Calculated properties

Calculations on Ti6RhGa (P4/mmm) with r²SCAN yield a mass density of 5.93 g/cm3, an energy relative to competing phases of 77 meV atom⁻¹, an E_coh of 4.89 eV atom⁻¹ and a N(EF) of 1.22 per eV per atom.

Calculations on Sb₂Ti (Pnma) with r²SCAN+rVV10 yield a mass density of 7.44 g/cm3, an energy relative to competing phases of 68 meV atom⁻¹, an E_coh of 3.89 eV atom⁻¹ and a N(EF) of 0.22 per eV per atom.

Calculations on the GaGe₂Li₈S₁₆VZn₄ (110) surface (P4̄2m) with band alignment in G0W0 (on r²SCAN's bands) (remark: a learned potential puts a cut that couldn't be used 0.12 J/m² lower) yield a G0W0 ionization potential of the most stable surface of 7.18 eV and an electron affinity from one-shot GW of 3.87 eV.

Calculations on Cs₂In₄Pt (I4/mmm) with a learned potential, on slabs that it relaxed and DFT didn't yield an average surface energy of the equilibrium crystal shape from slabs relaxed with a machine-learned potential rather than DFT of 0.18 J m⁻², an area fraction of the dominant facet family in the Wulff shape (MLIP-relaxed slabs, no DFT relaxation) of 49 %, a flatness of the equilibrium crystal shape from slabs relaxed with a machine-learning potential rather than DFT of 2.17, an equilibrium morphology elongation (slabs optimised with an ML potential, not with DFT) of 1 and a sphericity of the equilibrium crystal shape from slabs relaxed with a machine-learning potential rather than DFT of 0.83.

With r²SCAN, we obtain for CsLaRh₄Si₄ (P4/mmm) a bulk modulus B0 of 65 GPa.

Calculations on BeI₄Pd (Ibam) with r²SCAN yield a net magnetization of 0.00 Bohr magnetons per atom.

With G0W0 with spin-orbit coupling, we obtain for CaY2HfSe6 (C2/m) a calculated electronic band gap of 2.71 eV.

Calculations on Ag₂BeSiTe₄ (I4̄) with r²SCAN yield an electronic part of the relative permittivity at the r²SCAN level of 9.01.

With r²SCAN, we obtain for the AsCa (112̄0) surface (P6̄2m) a γ_surf of 0.75 J m⁻².

With HSE, we obtain for AsLi₁₂Mo₅O₂₄ (P1) a calculated electronic band gap of 1.80 eV.

Calculations on the Al₃Ni (110) surface (C2/m) (non-spin-polarized) with r²SCAN yield a work function of 4.35 eV.

Calculations on F₇O₄Sb₃ (P2₁/m) with r²SCAN+rVV10 yield a net magnetization of 0.00 Bohr magnetons per atom.